DFT results

ZnCd₃S₄ in P4̄3m, No. 215, ordered P4̄2m structure; DFT (PBE); E − E(P4̄3m ordering): 0.000 meV/atom
Al3InP4 in Amm2, Imm2 order; AM05 (remark: doubtful: it includes the strain energy of another functional's geometry); E − E(P4̄3m ordering): 6.406 meV/atom